| Crystal | Space group | Theory | Result |
|---|---|---|---|
| Ba4Cu3Al | Pmm2 | r2SCAN | Ba-5d N(E_F) per eV per Ba atom 1.11; Cu-3d N(E_F) per eV per Cu atom 0.11; Al-3p N(E_F) per eV per Al atom 1.01 |
| RhTe | P2_1/c, no. 14 | r2SCAN | average Bader volume of Rh 17.8 Å3; average Bader volume of Te 23.1 Å3 |
| Ta2Pd9Au | P4/mmm | r2SCAN | average Bader charge of Ta 1.63 e; average Bader charge of Pd -0.33 e; average Bader charge of Au -0.26 e |
| Bi2LaSb2 | Cmcm, no. 63 | r²SCAN+rVV10 | real part of the relative permittivity at 633 nm -4.3; dielectric loss factor ε″ at 633 nm wavelength 25 |